Simulation summary

With r2SCAN+rVV10, we obtain for a freestanding (101)-oriented tetragonal Hf$_{0.5}$Zr$_{0.5}$O$_2$ (P42/nmc) thin film with a thickness of 5 cation layers (cations ordered in alternating Hf and Zr planes, 1 HF added to each face of the 45 Å² surface cell, Miller indices for a 3.6 × 3.6 × 5.2 Å cell) (remark: not checked against measurements; sensitive to the arrangement of H) a ⟨d(OH–cation)⟩ for OH shared by 2 cations (lower-vacuum-level surface) of 2.25 Å and a mean Bader charge on OH coordinated to 2 cations on the lower-vacuum-level side of -0.70 e.